When monoclinic Zn4CdHgS6 in Pm is calculated with WC (remark: doubtful: it includes the strain energy of another functional's geometry), the formation energy referenced to the Pm phases of Cd5HgS6 and Zn5HgS6 is 6.937 meV atom⁻¹.